DFT results

crystal & space group & functional & result \\
\hline
K3Pt2H8 & P4/mmm, #123 & r²SCAN+rVV10 & majority-minus-minority spin polarisation of the current 0.0 %; rms electron velocity at the Fermi level 12.14 10⁵ m/s; lowest Drude plasma frequency in any crystal direction 0.18 eV; electron mean free path–resistivity product λρ_0 65.2 10⁻¹⁶ Ω m²; ρ × λ (best axis) 21.8 10⁻¹⁶ Ω m²; ħω_p (max) 5.22 eV \\
Nd3ZrSb5 & P63/mcm & r²SCAN+rVV10 & majority-minus-minority spin polarisation of the current 0.0 %; rms electron velocity at the Fermi level 5.21 10⁵ m/s; lowest Drude plasma frequency in any crystal direction 2.03 eV; electron mean free path–resistivity product λρ_0 29.1 10⁻¹⁶ Ω m²; ρ × λ (best axis) 15.4 10⁻¹⁶ Ω m²; ρλ figure of merit along the least favorable axis 52.7 10⁻¹⁶ Ω m² \\
ZrCoSn & P-62m, #189 & r²SCAN+rVV10 & majority-minus-minority spin polarisation of the current 0.0 %; rms electron velocity at the Fermi level 3.17 10⁵ m/s; lowest Drude plasma frequency in any crystal direction 0.87 eV; electron mean free path–resistivity product λρ_0 50.9 10⁻¹⁶ Ω m²; ρ × λ (best axis) 20.4 10⁻¹⁶ Ω m²; ρλ figure of merit along the least favorable axis 202.7 10⁻¹⁶ Ω m² \\
Nb2Pd & Fmmm, #69 & r²SCAN+rVV10 & majority-minus-minority spin polarisation of the current 0.0 %; rms electron velocity at the Fermi level 5.90 10⁵ m/s; lowest Drude plasma frequency in any crystal direction 5.11 eV; electron mean free path–resistivity product λρ_0 8.5 10⁻¹⁶ Ω m²; ρ × λ (best axis) 5.5 10⁻¹⁶ Ω m²; ρλ figure of merit along the least favorable axis 12.0 10⁻¹⁶ Ω m² \\
NdPt2B2C & I4/mmm & r²SCAN+rVV10 & majority-minus-minority spin polarisation of the current 0.0 %; rms electron velocity at the Fermi level 6.13 10⁵ m/s; lowest Drude plasma frequency in any crystal direction 5.04 eV; electron mean free path–resistivity product λρ_0 12.9 10⁻¹⁶ Ω m²; ρ × λ (best axis) 11.9 10⁻¹⁶ Ω m²; ρλ figure of merit along the least favorable axis 13.4 10⁻¹⁶ Ω m² \\
CrB-type YSi & Cmcm & DFT-r2SCAN & majority-minus-minority spin polarisation of the current 0.0 % \\
CuAg3Al8 & P4/mmm, #123 & r²SCAN+rVV10 & majority-minus-minority spin polarisation of the current 0.0 %; rms electron velocity at the Fermi level 10.34 10⁵ m/s; lowest Drude plasma frequency in any crystal direction 5.00 eV; electron mean free path–resistivity product λρ_0 10.0 10⁻¹⁶ Ω m²; ρ × λ (best axis) 8.1 10⁻¹⁶ Ω m²; ρλ figure of merit along the least favorable axis 18.5 10⁻¹⁶ Ω m² \\
Cu2Al3 & P-3m1, #164 & r²SCAN+rVV10 & majority-minus-minority spin polarisation of the current 0.0 %; rms electron velocity at the Fermi level 10.66 10⁵ m/s; lowest Drude plasma frequency in any crystal direction 5.79 eV; electron mean free path–resistivity product λρ_0 14.0 10⁻¹⁶ Ω m²; ρ × λ (best axis) 13.3 10⁻¹⁶ Ω m²; ρλ figure of merit along the least favorable axis 15.5 10⁻¹⁶ Ω m² \\